Calculations on NbRh (space group Pm-3m, No. 221) (using the MnRh cell parameters) with r2SCAN yield an average nearest-neighbor distance of 2.618 Å and a mean distance d_avg of the 8 nearest atoms from the Nb site of 2.618 Å.

With r2SCAN, we obtain for α-Li2O (+2.25% [001]/[110] shear strain) an average nearest-neighbor distance of 1.960 Å, a shortest O–neighbor distance in the first coordination shell of 1.960 Å and a distance from O to its farthest first-shell neighbor of 2.001 Å.